DFT results

* amorphous InGaZnO4 of low density (4.75 g/cm³), O atom (bonded to 1 In, 1 Ga and 1 Zn at 1.81 to 2.15 Å), defect-free, quenched sample 7: HSE06 on r2SCAN geometries (remark: such values missed their lab check; a learned potential made the glass) ¹⁷O quadrupolar coupling constant C_Q 5.29 MHz
* wurtzite GaN doped with 16.7% Gd on the cation sites, (0001) film at +1% biaxial strain, one quasi-random Ga40Gd8N48 cell, single domain: r2SCAN+rVV10 (remark: not checked against measurements) C$_{11}$ 273 GPa, C$_{12}$ 122 GPa, C$_{13}$ 108 GPa, C$_{33}$ 275 GPa, C$_{44}$ 77 GPa
* substitutional Mo on the Ni site at the Σ3 (112)[1-10] symmetric tilt grain boundary of CsCl-type NiAl, one solute atom per 0.80 nm²: RPBE (remark: not checked against measurements) free-surface minus interface segregation energy per solute atom (Rice-Wang, negative = embrittling), with the most stable site on either fracture surface 0.19 eV
* α-AlF3(01-12) with one added AlF3 unit, ligand transfer F* + AlH(CH3)2 → H* + AlF(CH3)2, which hands H to the added Al atom (originally bonded to 5 F), 1.92 nm² cell: HSE06-D3(BJ)//r2SCAN+rVV10 (remark: not checked against measurements) initial-state adsorption energy E$_{ads}$ (negative values indicate binding) -2.42 eV, overall reaction energy, separated reactants to separated products -0.22 eV
* transition state in the aqueous cleavage of the Si-O bond of Si(CH3)2(OH)-OSiH3 (a cluster model of a low-k organosilicate) by H3PO4, 3 further explicit waters, etchant at 1 mol/L, direct path with no adduct; at this point: Si-O forms, Si-O breaks and 2 H transfers: B3LYP-D4/C-PCM Si-O bond distance (bond to the leaving group) 1.931 Å, modulus of the imaginary frequency ω$_i$ 392 cm^-1, Si···O distance for the bond being formed 1.890 Å, entering group–reaction centre–leaving group angle 171 °
* gaseous Hf(NCO)3, name: tris(isocyanato)hafnium: B2GP-PLYP-D3(BJ)//ωB97X-D3(BJ) (remark: not checked against measurements) IP_vert 7.57 eV, adiabatic ionization energy (AIE) 7.17 eV, vertical electron affinity 1.40 eV, adiabatic electron affinity (AEA) 1.45 eV, anion VDE 1.63 eV
* amorphous HfO2 with 6.7 OH per nm², aniline adsorbed, 1.19 nm² cell: ωB97M-V//r2SCAN+rVV10 (remark: not checked against measurements; one patch of a glass that a learned potential made) adsorption energy of the intact molecule, negative when bound -1.50 eV
* gas-phase reaction Pb(NMe2)4 → PbH(NMe2)3 + MeN=CH2: PBE0-D3(BJ) (remark: not checked against measurements) ΔH‡ (298 K), one step 121.6 kJ mol⁻¹, ΔS‡ (298 K, 1 bar), one step 34 J/(mol K)
* Au1 Ge1 Na1 (Imm2), r2SCAN structure, axes a < b < c: HSE06 + Boltzmann transport with a constant mean free path (remark: not checked against measurements) orbital magnetoresistance with the field perpendicular to the current (three-axis average, field × mean free path = 100 T nm) 0.69 %, orbital magnetoresistance with the field perpendicular to the current (three-axis average, field × mean free path = 1000 T nm) 27 %, relative resistivity change from orbital motion in a longitudinal magnetic field, averaged over three axes at Bℓ = 100 T nm 0.44 %, relative resistivity change from orbital motion in a longitudinal magnetic field, averaged over three axes at Bℓ = 1000 T nm 15 %
* hexagonal gallium mononitride, N-N pair (N$_\text{i}$–N$_\text{i}$), charge +1, spin 1/2, about C1 symmetry, nucleus: Ga with 4 N at 1.91 to 1.95 Å, 2.73 Å from the atom with the most spin: r2SCAN on HSE06 geometries (remark: the isotropic part lacks core polarization; in a test radical the isotropic part was over 25% off the all-electron value) ⁶⁹Ga isotropic hyperfine coupling 92.7 MHz, ⁶⁹Ga anisotropic hyperfine parameter b (A∥ = a + 2b) 7.07 MHz
* free-standing (112) slab of tetragonal (P42/nmc) ZrO$_2$ with 8 cation layers, indexed on a 3.6 × 3.6 × 5.2 Å cell, with 1 × (3 O replaced by 2 N) on each face per 37 Å² cell: r2SCAN on r2SCAN+rVV10 geometries (remark: not checked against measurements; it may have no barrier to the lower form; only metastable) surface energy per unit area (mean of both faces, relative to the crystal and free NH3 and H2O at 0 K) 3.55 J/m^2, formation energy relative to bulk monoclinic P21/c and gas-phase NH$_3$ and H$_2$O at 0 K 1105.2 meV per cation, reaction energy ΔE of the bare slab with NH$_3$, giving off H$_2$O, per 3 O removed and 2 N incorporated (ΔE < 0 favourable) 4.252 eV, absolute value of the vacuum-level discontinuity across the film 0.18 eV
* vacancy-compensated Mn-doped ZrO$_2$ in the antipolar Pbca structure, 6.25% Mn on cation sites, 3.12% V_O on O sites, stress-free, one quasi-random Zr30Mn2O62 cell: DFT-LDA (remark: not checked against measurements) shortest cell edge in the pseudocubic setting 4.978 Å, intermediate pseudocubic lattice parameter 5.051 Å, maximum pseudocubic lattice parameter 5.201 Å
* dissociation step *SiCl$_3$CH$_3$ → *CH$_3$ + *SiCl$_3$ on the (111) facet of Ir: RPBE//rev-vdW-DF2 (remark: only an estimate, as no saddle converged) transition-state energy relative to the gas-phase reactant 1.56 eV
* S/Al(110) with 2.2 S atoms nm⁻² adsorbed on the originally clean surface, reaction S(g) → S(surface), 0.90 nm² cell: r2SCAN+rVV10 (remark: this method missed its lab check) average ΔE of reaction over the coverage range from zero to the present coverage -5.03 eV
* amorphous oxide with a metal composition of In:Ga:Zn = 2:1:1, Ga atom (bonded to 4 O at 1.83 to 1.91 Å), defect-free, quenched sample 4: r2SCAN meta-GGA (remark: such values missed their lab check; a learned potential made the glass) ⁷¹Ga C_Q 17.4 MHz, quadrupolar asymmetry parameter η$_Q$ 0.80
* 180° domain wall on (010) in ferroelectric orthorhombic Pca2_1 HfO$_2$ with Al substituted for Hf at the wall, with the tetragonal pattern reversed and the polar layers in register, which is locally Pbca, charge -1, defect at (0, 0, 0) of the non-polar parent's cell, one defect per 53 Å² of wall, wall moving with oxygen crossing the cation plane: r2SCAN on r2SCAN+rVV10 geometries (remark: not checked against measurements) DW migration barrier, defect-free, same wall area 0.856 eV